interstitial F in the coincidence interface of θ-CuAl2(001), terminated by Al, with WC-type TaN(0001), terminated by N, most stable interstitial site that displaces no host atom, one solute atom per 1.08 nm², matched at 3:15 surface cells, rotated by 15°, TaN strained by 0.1% and -3.7%; r2SCAN meta-GGA (remark: not checked against measurements; an idealized interface, with no sites tried inside the TaN; it's nearly two separate defects in one place); segregation energy from an interstitial site in bulk CuAl2 (negative if bound) -0.94 eV